## Cs5NaBi2 (space group P63/mmc)
r2SCAN+rVV10 results
shortest Na–Bi bond length: 2.96 Å
shortest Cs–Bi bond length: 3.88 Å
shortest Cs–Na bond length: 3.88 Å

## tetragonal aluminum titanium tantalum oxide (AlTiTaO6) (space group P42nm)
r²SCAN results
shortest Al–O bond length: 1.90 Å
shortest Ti–O bond length: 1.94 Å
shortest Ta–O bond length: 1.97 Å